Computed values

Calculations on Ba4Ag [I4/m] with r²SCAN yield a shortest Ba–Ag distance of 3.56 angstrom.
Calculations on VMo2B2 [Cmmm] with r²SCAN yield a B–B nearest-neighbor distance of 1.84 angstrom, a shortest Mo–B distance of 2.32 angstrom and a shortest V–B distance of 2.34 angstrom.